Q: What does r2SCAN give for Ti3TaNi2 (space group Fmm2)?
A: The electron-phonon coupling parameter is 0.734 and the electron mean free path at room temperature is 1.708 nm.

Q: What does PBEsol give for K4ZnSb2 (space group R-3m) (+2% biaxial strain in the (10-10) plane, other dimensions held) (remark: doubtful)?
A: The static εr is 9.2.

Q: What does mBEEF give for CdAlInS4 (space group I-4, No. 82)?
A: The formation energy is -0.84 eV/atom.

Task: estimate the r2SCAN result for Nb2GaC (space group R3m).
Answer: phonon-limited in-plane resistivity ρab at room temperature 14.92 μΩ-cm, phonon-induced electrical resistivity in the c direction at room temperature 76.73 μΩ-cm, electron-phonon coupling parameter 0.429 and electron mean free path at room temperature 6.899 nm

Task: estimate the r2SCAN result for Sr6Bi3IBr2 (space group C2/m, No. 12).
Answer: average volume per atom 39.2 Å³/atom

Q: What does v2-sregTM give for CaNi4O8 (space group R-3m) (-1.5% uniaxial strain along [0001], other dimensions held)?
A: The magnetic moment per atom is 0.15 μB/atom.

Task: estimate the HSE12s result for NaHgSbTe4 (space group I-4, No. 82).
Answer: frequency of the lowest Γ-point optical mode (negative values denote imaginary frequencies) 20.41 1/cm

As measured, GeTe2 (amorphous) has an optical gap of 0.85 eV (film, as-deposited by vacuum evaporation, Tauc plot).
Q: What does PBEsol give for germanium ditelluride (space group I4/mcm, No. 140)?
A: The theoretical band gap is 0.00 eV.

Task: estimate the PBEsol result for BaCaSnSb2 (space group Cmc21) (on the lattice of BaCaZnSb2) (remark: without LO-TO splitting).
Answer: top zone-centre optical mode 226 1/cm

Task: estimate the PBEsol+SOC result for Pb2CoZnO2Se2 (space group P3m1, No. 156) (remark: not the ground state).
Answer: largest local spin magnetic moment μ_spin 2.253 μ_B and maximum absolute m_orb over all atomic sites 0.146 μ_B

Q: What does r2SCAN give for Pb3SnSe3Te (space group R3m, No. 160) (-2% biaxial strain parallel to (0001)) (remark: without LO-TO splitting)?
A: The top zone-centre optical mode is 157 1/cm.

Q: What does MS1 give for Cd3Hg2Se5 (space group I-4m2)?
A: The average volume per atom is 29.3 Å³/atom.